Calculated properties

SiC (P63mc), Si_i at the C core of the vacancy-type Frank partial, 4H polytype, b = 1/4[0001], ξ along ⟨11-20⟩, faulted (0001) plane, lowest-energy core among those searched, 12.3 Å line length per defect / r2SCAN (remark: this method missed its lab check in Si; may include the metastable core's own relaxation) / binding energy to the dislocation (positive = attractive) for a mid-gap Fermi level, charge state +1 at the core and +2 in the bulk 7.55 eV / E_b to the dislocation (q = +2, E_b > 0 attractive) 6.96 eV / E_b to the dislocation (q = +1, E_b > 0 attractive) 8.36 eV / E_b to the dislocation (q = 0, E_b > 0 attractive) 8.50 eV